CaVO2 [C2/m] by TASK => net magnetic moment 0.00 μB per atom